Computed values

HSEsol gives Au1 I1 Te1 in #14 a calculated energy gap of 1.5 eV. Measurements on Au1 I1 Te1 (P21/c) find an optical gap of 0.9 eV (approximate value, spectral reflectance).

r2SCANh gives sodium borohydride (NaBH₄) in #137 a compression modulus of 22 GPa. As measured, it has a bulk modulus of 22.2 GPa (tetragonal).

PET-OMATPES (a learned potential that was trained on r2SCAN), at its own relaxed structure and not DFT's gives C14 TaFe₂ a formation energy of -0.1 eV per atom. When it is measured, the formation enthalpy is -57.8 kJ/mol.

r2SCAN0 predicts that 2-manganese tetraphosphide has a calculated energy gap of 2.5 eV. Experimentally, MnP4 (monoclinic 8-layer (8L), C2/c) has a band gap of 0.28 eV (single crystal, thermal gap, twice the resistivity activation energy, resistivity vs temperature).

AM05 predicts that Eu1 Ge1 Li2 S4 in #121 has a cell volume per atom of 20 Å^3/atom.

PBE+D3 gives B1 magnesium oxide a highest Γ-point phonon frequency including LO-TO splitting of 702 1/cm and a LO(Γ) frequency of 702 1/cm. Experiment gives it a zone-centre LO phonon of 718 cm⁻¹ (cubic, 298 K).

MS2 gives SrMn2As2 in P-3m1 a calculated energy gap of 0.1 eV.

HSEsol predicts that Ba3Ho2P4S16 in Pbcn (remark: 4f levels left out) has a calculated energy gap of 3.3 eV.